Computed values

[r2SCAN+rVV10] tetragonal AuInSnTe4 (space group I-4): minimum directional electron effective mass = 0.09 m_0, heaviest principal electron mass = 0.27 m_0, electron density-of-states effective mass = 0.11 m_0, energy separation to the next conduction band at the CBM = 0.99 eV, closest approach in energy of the next band to the lowest conduction band in the vicinity of the CBM = 0.91 eV, smallest principal effective mass of holes = 0.34 m_0
[r2SCAN] rhombohedral KRhO2 (space group R-3m): minimum directional electron effective mass = 1.10 m_0, heaviest principal electron mass = 1.78 m_0, electron density-of-states effective mass = 4.14 m_0, energy separation to the next conduction band at the CBM = 1.03 eV, closest approach in energy of the next band to the lowest conduction band in the vicinity of the CBM = 0.81 eV, smallest principal effective mass of holes = 5.41 m_0